Simulation summary

Compound	Case	Functional	Remark	Result
Sr/Ge co-doped zinc-blende GaN (8.33% Sr and 8.33% Ge, as fractions of cation sites)	fully relaxed Ga40Sr4Ge4N48 supercell, one special quasi-random structure	r2SCAN+rVV10	-	volume per cation 23.81 Å^3
polar orthorhombic (Pca21) Hf0.75Zr0.25O2 with Gd on 12.5% of the cation sites and compensating vacancies on 3.12% of the O sites	stress-free, one SQS (Hf21Zr7Gd4O62), homogeneous switching, polar layers become spacers and spacers become polar	r2SCAN+rVV10	4f levels left out	saddle-point volume per cation site 34.31 Å^3; theoretical band-gap energy (at the transition state) 4.2 eV
Mg-Sn co-doped h-BN-like GaN (8.33% Mg, 8.33% Sn of cation sites), constrained to be planar	fully relaxed Ga40Mg4Sn4N48 supercell, one special quasi-random structure	r2SCAN+rVV10	-	volume per cation 22.80 Å^3; c/a ratio 1.397
layered hexagonal (held flat) ZnO with Li on 16.7% of the cation sites and Sc on 16.7% of the cation sites	stress-free, one quasi-random Zn32Li8Sc8O48 cell	r2SCAN+rVV10	-	volume per cation 22.67 Å^3; c/a ratio 1.272
wurtzite GaN with Li on 12.5% of the cation sites and Ta on 12.5% of the cation sites	stress-free, one quasi-random Ga36Li6Ta6N48 cell, lowest unconstrained path found for polarization reversal in 48 formula units	r2SCAN+rVV10	-	saddle-point volume per cation site 23.68 Å^3; axial ratio c/a of the saddle-point configuration 1.579; theoretical band-gap energy (at the transition state) 0.8 eV
t-phase Hf0.5Zr0.5O2 (space group P42/nmc) with 12.5 cation% Al and 6.25 cation% Mo	fully relaxed Hf13Zr13Al4Mo2O64 supercell, one special quasi-random structure	r2SCAN+rVV10	the tetragonal cell is distorted, and is tetragonal only on average	volume per cation 32.95 Å^3
polar orthorhombic HfO2 (space group Pca2_1) with 6.25% of the cations replaced by La and 6.25% by V	stress-free, one SQS (Hf28La2V2O64), homogeneous switching, polar layers become spacers and spacers become polar	r2SCAN+rVV10	another path to the same state is lower	saddle-point volume per cation site 35.77 Å^3; theoretical band-gap energy (at the transition state) 2.4 eV
polar orthorhombic (Pca21) ZrO2 with Ce on 12.5% of the cation sites	(111) film at -2% biaxial strain, one quasi-random Zr28Ce4O64 cell, uniform polarization reversal through the tetragonal structure	r2SCAN+rVV10	-	saddle-point volume per cation site 34.34 Å^3; theoretical band-gap energy (at the transition state) 2.5 eV